Simulation summary

Calculations on lead zirconium titanium oxide (Pb₃Zr₂TiO₉) (space group Cm, No. 8) with r²SCAN yield an energy separation between the two highest valence bands of 0.21 eV.
Calculations on Cs2CaP4O12 (space group I-4) with r²SCAN yield an energy separation between the two highest valence bands of 0.00 eV.
With r²SCAN, we obtain for lanthanum bismuth aluminum oxide (LaBiAl₂O₆) (space group Imm2, No. 44) an energy separation between the two highest valence bands of 0.07 eV.
With r²SCAN+rVV10, we obtain for BaTe₃S₆ (space group Cmc2₁, No. 36) an energy separation between the two highest valence bands of 0.03 eV.
Calculations on thallium erbium scandium telluride (Tl₃ErSc₂Te₆) (space group C2/m, No. 12) with r²SCAN+rVV10 yield an energy separation between the two highest valence bands of 0.92 eV.
With r²SCAN+rVV10, we obtain for Cs2CuSbCl6 (space group Fm-3m) an energy separation between the two highest valence bands of 0.51 eV.
With r²SCAN, we obtain for lithium scandium rhodium oxide (Li₃ScRh₂O₆) (space group C2/m, No. 12) an energy separation between the two highest valence bands of 0.20 eV.
With r²SCAN, we obtain for Y₂H₄Se (space group R-3m, No. 166) an energy separation between the two highest valence bands of 1.59 eV.
Calculations on Ba6Lu2W3O18 (space group R-3m) with r²SCAN yield an energy separation between the two highest valence bands of 0.00 eV.
Calculations on calcium magnesium arsenide (Ca₂Mg₂As₃) (space group C2/m, No. 12) with r²SCAN yield an energy separation between the two highest valence bands of 0.42 eV.
Calculations on cesium barium magnesium hydride (Cs₃BaMg₂H₉) (space group P-3m1, No. 164) with r²SCAN yield an energy separation between the two highest valence bands of 0.00 eV.
Calculations on francium strontium tantalum oxide (FrSr₂Ta₃O₁₀) (space group P4/mmm, No. 123) with r²SCAN yield an energy separation between the two highest valence bands of 0.00 eV.